r2SCAN predicts that Ti8C4N3 (space group C2/m) has a B_0 of 250 GPa.

r2SCAN predicts that KB3Se5 (space group Pna2_1) has a B_0 of 25 GPa.

r2SCAN predicts that CaB2C2 (space group I4/mcm) has a B_0 of 142 GPa.

r2SCAN+rVV10 gives TbSb2 (space group Cmce) a B_0 of 67 GPa.